Computed values

At the LDA on r²SCAN+rVV10 geometries level, a shorted capacitor of monoclinic (P21/c) Hf0.5Zr0.5O2 (001) between Ti-ended TiN(111) electrodes (8 cation planes thick, ordered alloy, clamped to the polar phase's lattice, twofold axis a along the polar phase's long axis, rock-salt TiN strained to fit the film, abrupt single-domain model) (remark: the same calculation in HSE06 missed its lab check) shows an electron barrier height averaged over both interfaces of 0.35 eV and a p-type SBH (average of both contacts) of 3.40 eV. According to r²SCAN+rVV10, a shorted capacitor of tetragonal (P4mm) BaTiO3 (001) between Pt(001) electrodes (9 cation planes thick, ending in BaO, fcc Pt strained to fit the film, abrupt single-domain model) (remark: the same calculation in HSE06 missed its lab check; the film is so thin that its interfaces distort its middle) has a Schottky barrier for electrons ΦBn (P away from the contact) of 0.61 eV, a Φn (P pointing toward the interface) of 0.87 eV, a p-type SBH (polarization away from the interface) of 1.63 eV and a p-type SBH (polarization into the interface) of 1.37 eV. According to PBEsol with a finer k-mesh on r²SCAN+rVV10 geometries, (0001)-oriented wurtzite Al0.67Sc0.33N between short-circuited silicon-terminated NiSi2(111) electrodes (8 cation planes thick, ordered alloy with zigzag chains of the rarer cation, fluorite-type NiSi2 strained to fit the film, abrupt single-domain model) (remark: the same calculation in HSE06 missed its lab check) has a Schottky barrier for electrons ΦBn (P away from the contact) of 0.98 eV, a Φn (P pointing toward the interface) of 1.01 eV, a p-type SBH (polarization away from the interface) of 1.83 eV and a p-type SBH (polarization into the interface) of 1.79 eV. At the LDA on r²SCAN+rVV10 geometries level, a shorted capacitor of wurtzite Al0.67Sc0.33N (0001) between Pt(111) electrodes (8 cation planes thick, ordered alloy with zigzag chains of the rarer cation, fcc Pt strained to fit the film, abrupt single-domain model, with Al in place of all the outermost cations at its top interface, polarized away from the top interface) (remark: the same calculation in HSE06 missed its lab check) shows a Schottky barrier for electrons ΦBn (P away from the contact) of 1.60 eV, a Φn (P pointing toward the interface) of 1.79 eV, a p-type SBH (polarization away from the interface) of 1.18 eV and a p-type SBH (polarization into the interface) of 0.98 eV.